| compound | system | theory | remark | result |
|---|---|---|---|---|
| the gas-phase reaction SiH3CH3 → CH4 + SiH2 | - | transition-state theory on CCSD(T)//PBE0-D3(BJ) with Lindemann falloff | the same calculation in ωB97M-V missed its lab check on main-group rates | log₁₀ of the unimolecular rate constant k_uni (s⁻¹) at 300 °C in 100 Pa of N2 -13.4 |
| gas-phase dissociative ionization e⁻ + ZnEt(OSiMe3) → Zn(OSiMe3) + C2H5⁺ + 2 e⁻ | - | B2GP-PLYP-D3(BJ)//ωB97X-D3(BJ) | not checked against measurements | thermochemical threshold Eth(0 K) 11.03 eV |
| amorphous SiO2 with 4.1 OH per nm² | reaction O-H* + MoCp2H2 → O-MoH(C5H5)2* + H2 (MoCp2H2 = bis(cyclopentadienyl)dihydridomolybdenum) at a full inhibitor layer of bis(dimethylamino)dimethylsilane (bound by SiMe2(NMe2)2 + H* → SiC4H12N* + C2H7N; 2.1 per nm²), less one molecule per cell,, 1.45 nm² cell, gas at 10 Pa | transition-state theory on ωB97M-V//r²SCAN+rVV10 | not checked against measurements; a spectator ligand has slipped on or left its metal; includes a rearrangement of the surface; one patch of a glass that a learned potential made; the reference layer relaxed to a lower form; the slab has a lower form; with estimated vibrations | log10 of the net turnover frequency in s⁻¹ at 150 °C, neglecting competing reactions -23.5; log10 of the net turnover frequency in s⁻¹ at 250 °C, neglecting competing reactions -19.1; log10 of the net turnover frequency in s⁻¹ at 350 °C, neglecting competing reactions -16.1 |
| β-silicon nitride | N self-interstitial, energetically preferred configuration in each charge state | r²SCAN | not checked against measurements | V_rel (q = -1, EF = VBM) 7.5 Å3; charge-state -1 relaxation volume, Fermi level pinned to the conduction band edge 5.2 Å3; formation energy shift per percent of tensile biaxial (001) strain, q = -1, at EF = EV -174 meV/%; lowest slope of formation energy vs. tensile strain among defect orientations, uniaxial stress along [100], charge -1, Fermi level at the valence band maximum -202 meV/%; strain coefficient of the formation energy (tension positive) for uniaxial loading along [100] with free lateral relaxation, most positive over orientations, charge -1, Fermi level at EV 59 meV/% |